Crystal, Symmetry, Case, Theory, Remark, Result
indium (In), -, "slab model of the (10-11) surface, about 12 Å thick, with Sb for the outermost In", PW91, -, density of electronic states g(E) within roughly 0.2 eV on either side of the Fermi level 0.477 states/eV per atom
trigonal Nb3Mo3C5N, No. 157, -, DFT-LDA, doubtful: it includes the strain energy of another functional's geometry, formation enthalpy -0.3 eV/atom
CdZnSe2, P3m1, "(11-20) surface, 8.1 Å film", DFT-LDA, -, ⟨dNN⟩ 2.421 angstrom; slab thickness d between the centres of the outermost atoms 6.809 angstrom; minimum interatomic distance 2.343 angstrom
monoclinic ordered Hf0.5Ti0.5Si, No. 11, -, DFT (PBEsol), -, density of electronic states g(E) within roughly 0.2 eV on either side of the Fermi level 0.286 states/eV per atom
trigonal SnGe2SeTe2 (11-20), No. 156, 8.4 Å film, DFT (PBEsol), -, ⟨dNN⟩ 2.709 angstrom; slab thickness d between the centres of the outermost atoms 6.552 angstrom; minimum interatomic distance 2.586 angstrom
monoclinic ordered PtGe0.125Si0.875, No. 6, -, r2SCAN meta-GGA, -, formation enthalpy -0.7 eV/atom
rhombohedral ordered In1.5Al0.5O3, No. 146, "point defect V_{In}^{0} (site 3 of 3), 40-atom cell, from the pure elements", MACE-MPA-0 (machine-learned potential), -, formation enthalpy 6.7 eV
rhombohedral ordered Mg1.5Cd0.5PbO4, No. 166, -, MACE-MPA-0 (machine-learned potential), -, shear modulus (VRH average) 46.03 GPa; Young's modulus (Voigt–Reuss–Hill average) 122.3 GPa; maximum zone-centre phonon frequency ω_max of the modelled cell 554.8 1/cm; ΔE_mix vs. Fd-3m Cd2PbO4 and Fd-3m Mg2PbO4 22.68 meV/atom; Voigt-Reuss-Hill Poisson ratio ν_VRH 0.328; longitudinal wave velocity of the polycrystalline aggregate 5.227 km s⁻¹
orthorhombic ordered PtGe0.5Si0.5 (010), No. 26, 6.1 Å film, DFT (PBE), -, ⟨dNN⟩ 2.387 angstrom; slab thickness d between the centres of the outermost atoms 4.512 angstrom; minimum interatomic distance 2.330 angstrom
monoclinic ordered In0.8Al0.2P0.4As0.6 (100), No. 5, 4.7 Å film, SCAN, -, workfunction 4.3 eV
hexagonal ordered Hf0.9Zr0.1, No. 187, "point defect V_{Hf}^{0} (site 5 of 5), 40-atom cell", DFT (PBEsol), -, density of electronic states g(E) within roughly 0.4 eV on either side of the Fermi level 0.946 states/eV per atom
Zn3CdS2SeTe, Cm, -, PET-MAD-S 1.6 (machine-learned potential), -, bulk modulus B0 58 GPa
tetragonal ordered Sc0.8Al0.2N (110), No. 139, 8.8 Å film, DFT (PBEsol), -, surface energy 1.2 J m⁻²
orthorhombic CrAlO2Cl2, No. 25, -, LDA+U, -, largest single-site spin moment (m_max) 3.025 μB
tetragonal Sc3Pb, No. 139, -, DFT (PBEsol), -, atomic volume 23 Å³ per atom
monoclinic Ga6P3Sb2As, No. 5, -, PET-OMAD-S (machine-learned potential), -, shear modulus (VRH average) 37.00 GPa; Young's modulus (Voigt–Reuss–Hill average) 93.12 GPa; maximum zone-centre phonon frequency ω_max of the modelled cell 336.2 1/cm; ΔE_mix vs. P-4m2 Ga2PSb and P-4m2 Ga2PAs 3.954 meV/atom; Voigt-Reuss-Hill Poisson ratio ν_VRH 0.258; Vickers hardness (empirical model) 5.587 GPa
HfMoC, P3m1, "(11-20) surface, 7.8 Å film", DFT (PBE), -, surface energy 2.7 J m⁻²
Si2GeSn, P3m1, "neutral Sn vacancy, 36-atom cell", DFT (PBEsol), -, density of electronic states g(E) within roughly 0.4 eV on either side of the Fermi level 0.198 states/eV per atom
monoclinic ordered Ga0.5Al1.5O3, No. 8, "point defect V_{Al}^{0} (site 3 of 3), 30-atom cell, from the pure elements", DFT (PBE), -, formation enthalpy 12.2 eV
orthorhombic LiSi2N3 (110), No. 36, 9.2 Å film, HSE06@PBE, -, ionization energy 6.4 eV
monoclinic ordered GaTe0.25Se0.75, No. 8, -, r2SCAN+D3(BJ), -, unit-cell edge length a 33.29 angstrom; lattice parameter b 3.841 angstrom; c-axis length 6.633 angstrom; crystallographic density Dx 5.129 g/cc; ⟨dNN⟩ 2.467 angstrom; lattice parameter β (conventional cell) 100.7 deg
tetragonal MgRuSn4, No. 140, "point defect Ag_{Mg}, 1 in 4", DFT (PBE), -, density of electronic states g(E) within roughly 0.4 eV on either side of the Fermi level 0.241 states/eV per atom
monoclinic ordered SnS1.5Te0.25Se0.25, No. 8, -, PET-OMAD-S (machine-learned potential), -, shear modulus (VRH average) 24.48 GPa; Young's modulus (Voigt–Reuss–Hill average) 60.37 GPa; maximum zone-centre phonon frequency ω_max of the modelled cell 297.2 1/cm; ΔE_mix vs. Ima2 Sn2S3Se and Ima2 Sn2S3Te 0.596 meV/atom; Voigt-Reuss-Hill Poisson ratio ν_VRH 0.233; longitudinal wave velocity of the polycrystalline aggregate 3.764 km s⁻¹
hexagonal ordered TaAs0.5P0.5, No. 187, -, SevenNet-l3i5 (machine-learned potential), without LO-TO splitting, highest Γ-point phonon frequency 342 1/cm